| Compound | Space group | Case | Functional | Remark | Highest optical phonon frequency at Γ [cm⁻¹] |
|---|---|---|---|---|---|
| ScCo3Al2 | P4/mmm | - | hybrid DFT (HSE06) | without LO-TO splitting | 421 |
| Ca3Al | P-6m2 | - | BEEF-vdW | without LO-TO splitting | 231 |
| K2V2Br5Cl | Amm2 | at the lattice parameters of Rb2V2Br5Cl | DFT (PBEsol) | without LO-TO splitting | 304 |
| D1a WNi4 | - | uniaxial strain ε = +1.2% along [110] | DFT (r2SCAN) | without LO-TO splitting | 270 |
| YGe3 | Cmcm | +2.4% isotropic strain within the (010) plane | HISS | without LO-TO splitting | 260 |
| Rb5AuO2Te | P4/mmm | - | DFT (PBEsol) | without LO-TO splitting | 585 |
| La4Cd3Ga | R-3m | on the lattice of La4Zn3Ga | DFT (PBEsol) | without LO-TO splitting | 144 |
| Mg2ZnSSe2 | Cmc2_1 | - | DFT (PBEsol) | without LO-TO splitting | 333 |
| SrAg5 | F-43m | - | DFT (PBEsol) | without LO-TO splitting | 229 |
| CuAl2-type CuIn2 | - | - | DFT (r2SCAN) | without LO-TO splitting | 165 |
| Hf3ZrO | Pm-3m | - | vdW-DF3-opt1 | without LO-TO splitting | 463 |
| vacancy-ordered double perovskite cesium hexabromozirconate | - | - | PET-OMat-S+D3(BJ) (machine-learned potential) | without LO-TO splitting | 218 |